DFT results

r2SCAN predicts that K2Ba3Fe8Co2As10 [C2/m] (element: As) has a field gradient Vzz at As of 2.62 10²¹ V/m², an asymmetry η of the gradient at As of 0.56, a quadrupole coupling of ⁷⁵As of 19.7 MHz and a quadrupole resonance frequency of ⁷⁵As of 10.3 MHz.